First-principles data

HISS gives a regular As-As bond with added NH near the interface of Al2O3 on As-terminated In0.5Ga0.5As(001) (1.2 Å into the In0.5Ga0.5As from interface 1, the upper As-terminated (001) face of In0.5Ga0.5As against Al2O3) (remark: one site in one model; a lower structure may be missing; includes a wider rearrangement of the stack; the same calculation in HSE06 missed its lab check) an energy of the +1/0 transition level relative to the valence-band edge of In0.5Ga0.5As of 0.15 eV.